Compound & Theory & Result \\
\hline
In0.5625Ga0.4375As/In0.75Al0.25As0.4375P0.5625 interface on a (110) InP substrate & HSE06 with spin–orbit coupling & band offset CBM(In0.75Al0.25As0.4375P0.5625) − CBM(In0.5625Ga0.4375As) 0.426 eV; band offset VBM(In0.5625Ga0.4375As) − VBM(In0.75Al0.25As0.4375P0.5625) 0.369 eV; calculated energy gap of In0.5625Ga0.4375As 0.608 eV; calculated energy gap of In0.75Al0.25As0.4375P0.5625 1.404 eV \\
interface between Pd(001) and MgGa2O4(001) & r2SCAN+rVV10 & vertical distance across the interface 2.22 Å \\